| Compound | Case | Theory | Remark | Activation energy in the easiest direction minus the bulk's [eV] | Activation energy in the easiest direction minus the bulk's, plus the segregation energy [eV] |
|---|---|---|---|---|---|
| Au diffusion along the coincidence interface of Cu(111) with Ti-terminated TiN(111) | matched at 4:3 surface cells, rotated by 30°, TiN strained by -2.4% and -2.4% | DFT-PBEsol | the same calculation in r2SCAN missed its lab check; an idealized interface; may depend on the cell's width | -0.37 | -0.62 |
| Ru interface diffusion at the Rh(111) ∥ TaN(0001) CSL interface (WC-type TaN, Ta termination) | matched at 16:13 surface cells, rotated by 13.9°, TaN strained by 1.5% and 1.5% | DFT-r2SCAN | this method missed its lab check; an idealized interface; not relaxed in its magnetic state | -0.93 | -0.85 |